{"formula": "thermal Mo ALD on Mo(110) using sequential pulses of CpMo(CO)2(allyl), O3 and H2", "case": "doses: 10 Pa for 2 s then 100 Pa for 10 s then 100 Pa for 10 s, with 5 s purges", "xc": "a mean-field microkinetic model on rev-vdW-DF2 (worse than guessing on published processes)", "remark": "this model missed its lab check; the precursor already loosens a ligand as it lands; the model has no sink for the precursor's carbon, so any that stays limits growth; saturation is unsure, as dense layers rebuild the surface; no growth of Mo, with solid MoO2 favoured; that may be false, as this functional puts deposition too far uphill", "net number of Mo atoms deposited per unit area per cycle at 100 °C [atoms/nm²]": 0.00}